Computed values

orthorhombic Ca4As3 (No. 55), self-trapped hole polaron by r²SCAN+rVV10 → energy gain of the trapped state over the delocalized state 0.06 eV, E_t − E_v 0.49 eV, lattice distortion energy 0.43 eV
RbVO(PO4) (P212121), (100) surface, ending in O over 2 O by r²SCAN+U → displacement of surface oxygen atoms away from the middle of the slab -0.28 Å
double perovskite Y2CoRuO6, (010) slab, 2 O termination above Y, from the bulk band edges by r²SCAN+U → valence band maximum below the vacuum level 4.71 eV
Si, complex of Al on a lattice site and F in an interstitial position by HSE → E_b for E_F at the VBM (isolated defects minus complex) 1.27 eV, E_b for E_F at midgap (isolated defects minus complex) 1.27 eV, E_b for E_F at the CBM (isolated defects minus complex) 0.59 eV, E_b for neutral pair from neutral constituents (isolated defects minus complex) 2.41 eV
zinc blende BeSe, neutral Se vacancy, selenium chemical potential at its upper limit by r²SCAN → defect formation energy 5.24 eV
cubic Cu3AsS4 (No. 215), (110) slab, Cu2S2 termination above CuAsS2 by r²SCAN → WF 5.60 eV
trigonal MgHgS2 (No. 156), Fe dopant on a Mg site by HSE → (0/+) charge transition level above the VBM 0.49 eV, (0/+) charge transition level below the CBM 1.24 eV
BaZr(BO3)2 (R-3), Si on B's site by r²SCAN with HSE06 band edges → zero-phonon transition energy for hole capture by the q = 0 defect 3.60 eV, relaxation energy for hole capture in charge state 0 2.01 eV, average phonon energy for hole capture in charge state 0 53 meV, lower-bound estimate of the Huang–Rhys parameter S for hole trapping in charge state 0 37.9, classical barrier for nonradiative hole capture in charge state 0 0.31 eV, emission peak energy for radiative hole capture in charge state 0 1.58 eV
CaRuO4 (Pbcn) by r²SCAN → magnetic moment 0.00 Bohr magnetons per atom
orthorhombic Mg3SeS2 (No. 71), (001) slab, half a layer of MgSe termination above S by r²SCAN → displacement of surface magnesium atoms away from the middle of the slab -0.36 Å, displacement of surface selenium atoms away from the middle of the slab 0.05 Å
perovskite TlCrO3, (010) slab, O termination above Cr by r²SCAN+U → WF 5.56 eV
tetragonal Cu2O (No. 141), (101) slab, Cu termination above Cu and O, from the bulk band edges by r²SCAN → conduction band minimum below the vacuum level 4.57 eV; vs expt.: Cu2O (cuprite, Pn-3m): electron affinity = 3.1 eV (300 K, approximate value)